PBEsol run on Sc₅Sb₃AsS (Imm2) finished: formation energy = -1.22 eV per atom
LDA run on CaTi₂N₃(010) (Immm), 6.2 Å thick film finished: density of states within about 0.2 eV of the Fermi energy = 0.318 states/eV per atom